DFT results

| crystal | theory | remark | log10 of the forward rate constant in s⁻¹ at 200 °C, per site at unit coverages | log10 of the forward rate constant in s⁻¹ at 300 °C, per site at unit coverages | log10 of the forward rate constant in s⁻¹ at 400 °C, per site at unit coverages |
|---|---|---|---|---|---|
| elementary step Hf(NH2)Cl4* + H* → Hf(NH2)Cl3* + HCl* on Hf/N-terminated HfN(100) | harmonic transition-state theory on r2SCAN+rVV10//rev-vdW-DF2 | the same calculation in rev-vdW-DF2 missed its lab check on barriers; the program warned about an electronic state; close to its periodic image, so may depend on the cell's size; freeing the products takes more than this barrier; only an estimate, as no saddle converged; a reactant or product has no intact minimum | -11.5 | -7.2 | -4.2 |